Formula; Space group; System; Theory; net magnetic moment μ [μB per atom]
monoclinic ZnFeO2; C2/m; on the lattice of FeNiO2; DFT (PBE); 0.00